DFT results

Compound  System  Theory  Remark  Result
amorphous In-Ga oxide (In:Ga = 3:1)  O atom (bonded to 3 In and 1 Ga at 1.94 to 2.34 Å), defect-free, quenched sample 8  r²SCAN  such values missed their lab check; a learned potential made the glass  quadrupole coupling C_Q of ¹⁷O 2.83 MHz; field-gradient asymmetry η 0.54
amorphous Ga-Zn oxide (Ga:Zn = 5:1)  O atom (bonded to 2 Ga and 1 Zn; to 3 Ga without the defect; 3.48 Å from the defect) at an O vacancy (charge 0; the missing O was bonded to 3 Ga and 1 Zn; nearest metals Ga at 1.4 Å, Ga at 1.8 Å, Zn at 2.6 Å, Ga at 2.8 Å and Ga at 3.5 Å)  HSE06 on r2SCAN geometries  such values missed their lab check; a learned potential made the glass; includes a lasting rearrangement of the glass  quadrupole coupling C_Q of ¹⁷O 5.19 MHz
amorphous phase of In-Ga-Zn-O with 3:1:1 cation stoichiometry  O atom (bonded to 3 In; 3.61 Å from the defect) at interstitial H (charge +1; as a hydroxyl; nearest metals In at 2.6 Å, Ga at 2.7 Å, In at 2.7 Å, In at 2.9 Å and In at 3.0 Å)  LAK on r2SCAN geometries  such values missed their lab check; a learned potential made the glass  quadrupole coupling C_Q of ¹⁷O 5.13 MHz
a-Ga2O3  O atom (bonded to 3 Ga; 2.32 Å from the defect) at interstitial H (charge -1; as H on metal; nearest metals Ga at 1.5 Å, Ga at 2.6 Å, Ga at 3.4 Å, Ga at 3.4 Å and Ga at 3.5 Å)  r²SCAN  such values missed their lab check; a learned potential made the glass; usually not the lowest form at this charge  quadrupole coupling C_Q of ¹⁷O 6.67 MHz; field-gradient asymmetry η 0.16
amorphous phase of In-Ga-Zn-O with 1:4:1 cation stoichiometry  O atom (of a hydroxyl; neighbours Ga at 1.87 Å (which has 4 O), In at 2.37 Å (6 O); H at 0.970 Å; 0.97 Å from the defect) at interstitial H (charge -1; as a hydroxyl; nearest metals Ga at 2.4 Å, In at 2.7 Å, Ga at 3.0 Å, Ga at 3.3 Å and Ga at 3.4 Å)  r²SCAN  such values missed their lab check; a learned potential made the glass; metals trap two of the electrons, and in HSE06 such forms are almost never as stable as charge +1; includes a lasting rearrangement of the glass; the sign means little, as η is near 1  quadrupole coupling C_Q of ¹⁷O -6.35 MHz; field-gradient asymmetry η 0.99
amorphous In-Ga-O with In:Ga = 1:5  O atom (bonded to 1 In and 3 Ga; 3.65 Å from the defect) at interstitial H (charge -1; as a hydroxyl; nearest metals Ga at 2.6 Å, In at 2.7 Å, Ga at 2.8 Å, Ga at 2.9 Å and Ga at 3.2 Å)  LAK on r2SCAN geometries  such values missed their lab check; a learned potential made the glass; metals trap two of the electrons, and in HSE06 such forms are almost never as stable as charge +1; includes a lasting rearrangement of the glass  quadrupole coupling C_Q of ¹⁷O 0.80 MHz
amorphous In-Ga-Zn oxide (In:Ga:Zn = 2:1:2)  O atom (bonded to 2 In and 2 Zn; to 1 In and 2 Zn without the defect; 3.49 Å from the defect) at an O vacancy holding one H (charge +1; as H on metal; the missing O was bonded to 1 Ga and 3 Zn; nearest metals Zn at 2.0 Å, Zn at 2.2 Å, Ga at 2.3 Å, Zn at 2.7 Å and Zn at 3.3 Å)  LAK on r2SCAN geometries  such values missed their lab check; a learned potential made the glass  quadrupole coupling C_Q of ¹⁷O 1.96 MHz
amorphous Ga-Zn-O with Ga:Zn = 1:5  O atom (bonded to 3 Zn; 3.59 Å from the defect) at interstitial H (charge -1; as a hydroxyl; nearest metals Zn at 2.5 Å, Zn at 2.5 Å, Zn at 3.3 Å, Zn at 3.4 Å and Zn at 3.6 Å)  LAK on r2SCAN geometries  such values missed their lab check; a learned potential made the glass; it may ionize in a larger cell; metals trap two of the electrons, and in HSE06 such forms are almost never as stable as charge +1  quadrupole coupling C_Q of ¹⁷O 4.29 MHz
amorphous In-Ga-O with In:Ga = 1:1  O atom (bonded to 1 In and 2 Ga; to 1 In and 3 Ga without the defect; 2.12 Å from the defect) at an O vacancy (charge +2; the missing O was bonded to 2 In and 1 Ga; nearest metals In at 1.9 Å, In at 2.3 Å, Ga at 2.6 Å, Ga at 3.1 Å and In at 3.2 Å)  HSE06 on r2SCAN geometries  such values missed their lab check; a learned potential made the glass  quadrupole coupling C_Q of ¹⁷O 5.45 MHz
amorphous phase of In-Ga-Zn-O with 2:1:3 cation stoichiometry  O atom (bonded to 1 Ga and 4 Zn; 3.01 Å from the defect) at an O vacancy (charge 0; the missing O was bonded to 1 In, 1 Ga and 2 Zn; nearest metals Zn at 1.6 Å, Zn at 1.6 Å, In at 2.0 Å, Ga at 2.3 Å and Zn at 3.3 Å)  HSE06 on r2SCAN geometries  such values missed their lab check; a learned potential made the glass  quadrupole coupling C_Q of ¹⁷O -1.27 MHz
amorphous phase of In-Ga-Zn-O with 2:3:1 cation stoichiometry  O atom (bonded to 1 In and 2 Ga; 3.77 Å from the defect) at interstitial H (charge -1; as a hydroxyl; nearest metals Zn at 2.4 Å, Ga at 2.6 Å, In at 2.7 Å, In at 2.8 Å and Ga at 3.0 Å)  LAK on r2SCAN geometries  such values missed their lab check; a learned potential made the glass; it may ionize in a larger cell; metals trap two of the electrons, and in HSE06 such forms are almost never as stable as charge +1  quadrupole coupling C_Q of ¹⁷O 5.02 MHz
amorphous In-Ga-Zn oxide (In:Ga:Zn = 1:3:6)  O atom (neighbours Zn at 1.95 Å (which has 4 O), Zn at 1.97 Å (4 O), In at 2.14 Å (5 O), In at 2.28 Å (4 O); 3.15 Å from the defect) at an O vacancy (charge 0; the missing O was bonded to 3 In and 1 Zn; nearest metals In at 2.0 Å, Zn at 2.4 Å, In at 2.5 Å, In at 2.5 Å and In at 3.0 Å)  LAK on r2SCAN geometries  such values missed their lab check; a learned potential made the glass; it may ionize in a larger cell  quadrupole coupling C_Q of ¹⁷O 2.06 MHz; field-gradient asymmetry η 0.45
amorphous phase of In-Ga-Zn-O with 5:1:6 cation stoichiometry  O atom (bonded to 2 In and 1 Zn; to 2 In and 2 Zn without the defect; 2.98 Å from the defect) at an O vacancy holding one H (charge +1; as H on metal; the missing O was bonded to 1 In and 2 Zn; nearest metals Zn at 1.9 Å, Zn at 2.0 Å, In at 2.3 Å, Zn at 2.8 Å and Zn at 3.1 Å)  LAK on r2SCAN geometries  such values missed their lab check; a learned potential made the glass; includes a lasting rearrangement of the glass; the sign means little, as η is near 1  quadrupole coupling C_Q of ¹⁷O 4.05 MHz
amorphous InGaZnO4  O atom (bonded to 1 In, 1 Ga and 1 Zn; 3.53 Å from the defect) at an O vacancy with one H 2.7 Å away (charge -1; as H on metal; the missing O was bonded to 1 In and 3 Zn; the metals nearest to the vacant site are In at 1.4 Å, Zn at 2.2 Å, Zn at 2.4 Å, Zn at 3.0 Å and In at 3.2 Å)  r²SCAN  such values missed their lab check; a learned potential made the glass; metals trap two of the electrons, and in HSE06 such forms are almost never as stable as charge +1; includes a lasting rearrangement of the glass  quadrupole coupling C_Q of ¹⁷O 4.00 MHz; field-gradient asymmetry η 0.58
amorphous Ga-Zn-O with Ga:Zn = 1:1  O atom (bonded to 1 Ga and 2 Zn at 1.84 to 1.88 Å), quenched, defect-free, sample ID 3  r²SCAN  such values missed their lab check; a learned potential made the glass  quadrupole coupling C_Q of ¹⁷O 4.93 MHz; field-gradient asymmetry η 0.87
amorphous In-Zn-O with In:Zn = 1:2  O atom (bonded to 2 In and 2 Zn; to 1 In and 3 Zn without the defect; 3.75 Å from the defect) at interstitial H (charge -1; as a hydroxyl; nearest metals Zn at 2.5 Å, Zn at 2.5 Å, In at 2.7 Å, In at 2.9 Å and Zn at 3.0 Å)  LAK on r2SCAN geometries  such values missed their lab check; a learned potential made the glass; it may ionize in a larger cell; metals trap two of the electrons, and in HSE06 such forms are almost never as stable as charge +1; includes a lasting rearrangement of the glass  quadrupole coupling C_Q of ¹⁷O 3.43 MHz
amorphous phase of In-Ga-Zn-O with 10:1:1 cation stoichiometry  O atom (bonded to 4 In; 3.81 Å from the defect) at interstitial H (charge -1; as H on metal; nearest metals In at 1.8 Å, In at 2.8 Å, Zn at 2.9 Å, Ga at 3.2 Å and In at 3.2 Å)  r²SCAN  such values missed their lab check; a learned potential made the glass; usually not the lowest form at this charge; includes a lasting rearrangement of the glass  quadrupole coupling C_Q of ¹⁷O 1.82 MHz; field-gradient asymmetry η 0.58
a-In2O3  O atom (bonded to 4 In; 2.73 Å from the defect) at an O vacancy holding one H (charge -1; as H on metal; the missing O was bonded to 3 In; nearest metals In at 1.7 Å, In at 1.9 Å, In at 2.2 Å, In at 3.3 Å and In at 3.7 Å)  LAK on r2SCAN geometries  such values missed their lab check; a learned potential made the glass; the structure isn't a minimum in HSE06; it may ionize in a larger cell; metals trap two of the electrons, and in HSE06 such forms are almost never as stable as charge +1  quadrupole coupling C_Q of ¹⁷O 2.25 MHz
amorphous In-Zn-O with In:Zn = 1:3  O atom (bonded to 1 In and 3 Zn; 2.90 Å from the defect) at an O vacancy holding one H (charge -1; as H on metal; the missing O was bonded to 1 In and 3 Zn; nearest metals In at 1.7 Å, Zn at 1.9 Å, Zn at 2.0 Å, Zn at 2.2 Å and Zn at 3.1 Å)  r²SCAN  such values missed their lab check; a learned potential made the glass; it may ionize in a larger cell; metals trap two of the electrons, and in HSE06 such forms are almost never as stable as charge +1; the sign means little, as η is near 1  quadrupole coupling C_Q of ¹⁷O -1.18 MHz; field-gradient asymmetry η 0.90
amorphous In-Zn-O with In:Zn = 1:1  O atom (bonded to 2 In and 2 Zn; 3.39 Å from the defect) at an O vacancy holding one H (charge -1; as H on metal; the missing O was bonded to 1 In and 2 Zn; nearest metals Zn at 1.7 Å, In at 1.9 Å, Zn at 2.0 Å, Zn at 3.1 Å and Zn at 3.4 Å)  r²SCAN  such values missed their lab check; a learned potential made the glass; it may ionize in a larger cell; metals trap two of the electrons, and in HSE06 such forms are almost never as stable as charge +1  quadrupole coupling C_Q of ¹⁷O -1.34 MHz; field-gradient asymmetry η 0.72
amorphous In-Ga-Zn oxide (In:Ga:Zn = 5:1:3)  O atom (bonded to 2 In and 2 Zn; 2.92 Å from the defect) at interstitial H (charge -1; as H on metal; nearest metals In at 1.8 Å, In at 1.9 Å, Zn at 2.8 Å, Ga at 2.9 Å and Zn at 3.2 Å)  LAK on r2SCAN geometries  such values missed their lab check; a learned potential made the glass; usually not the lowest form at this charge; the sign means little, as η is near 1  quadrupole coupling C_Q of ¹⁷O 2.31 MHz
amorphous In-Ga-O with In:Ga = 2:1  O atom (bonded to 3 In; 2.59 Å from the defect) at an O vacancy with one H 4.1 Å away (charge -1; as H on metal; the missing O was bonded to 1 In and 2 Ga; the metals nearest to the vacant site are In at 1.6 Å, In at 1.6 Å, In at 2.9 Å, In at 3.2 Å and Ga at 3.5 Å)  HSE06 on r2SCAN geometries  such values missed their lab check; a learned potential made the glass; metals trap two of the electrons, and in HSE06 such forms are almost never as stable as charge +1  quadrupole coupling C_Q of ¹⁷O 6.46 MHz
amorphous In-Ga-Zn oxide (In:Ga:Zn = 1:2:1)  O atom (bonded to 3 Ga; 2.94 Å from the defect) at an O vacancy with one H 2.4 Å away (charge -1; as H on metal; the missing O was bonded to 3 Ga; the metals nearest to the vacant site are Ga at 1.4 Å, Zn at 2.0 Å, Ga at 2.3 Å, Zn at 3.0 Å and Ga at 3.2 Å)  r²SCAN  such values missed their lab check; a learned potential made the glass; metals trap two of the electrons, and in HSE06 such forms are almost never as stable as charge +1  quadrupole coupling C_Q of ¹⁷O 5.49 MHz; field-gradient asymmetry η 0.55
amorphous phase of In-Ga-Zn-O with 1:1:4 cation stoichiometry  O atom (bonded to 1 Ga and 3 Zn; to 1 Ga and 2 Zn without the defect; 3.11 Å from the defect) at an O vacancy holding one H (charge +1; as H on metal; the missing O was bonded to 1 In and 2 Zn; nearest metals Zn at 1.7 Å, Zn at 1.7 Å, Zn at 2.8 Å, In at 3.0 Å and In at 3.3 Å)  LAK on r2SCAN geometries  such values missed their lab check; a learned potential made the glass; includes a lasting rearrangement of the glass; the sign means little, as η is near 1  quadrupole coupling C_Q of ¹⁷O 2.11 MHz